According to DFT (LDA), Al2NCl in P3m1 (at p = 4 GPa) has a calculated Eg of 0.0 eV.
At the DFT-PBEsol level, MnPtCo6 in P4/mmm (remark: not the ground state; doubtful) shows a net spin moment of 1.5 Bohr magnetons per atom.
According to MACE-MPA-0 (machine-learned potential), Ru2Ga in P63/mmc has an isotropic shear modulus μ (Hill approximation) of 40.80 GPa, a VRH Young's modulus of 116.3 GPa, a C11 of 335.9 GPa, a C12 of 263.9 GPa, a C13 of 178.0 GPa and a C33 of 403.9 GPa.
According to DFT-PBE, Na2NiSn3 in P6_3/mmc has a maximum local spin moment of 0.000 Bohr magnetons.
At the r2SCAN+D3(BJ) level, YRh3C in Pm-3m (-1.5% uniaxial strain along [111]) shows a strain energy of 2.256 meV/atom and a uniaxial stress (tension positive) of -3.392 GPa.
At the DFT (LDA) level, ordered Si3.5Ge1.5C2 in R3m (at p = 0.5 GPa) shows a mean atomic volume of 14 Å³/atom.
At the DFT (LDA) level, CoSi in Fm-3m shows an average DOS within approximately ±0.2 eV of the Fermi level of 0.717 states/eV per atom.
According to DFT-r2SCAN, Si3N4 in P6_3/m (at a pressure of 20 GPa, P63 starting geometry) (remark: doubtful: it includes the strain energy of another functional's geometry) has an enthalpy difference with respect to the I-43d structure of -0.300 meV/atom.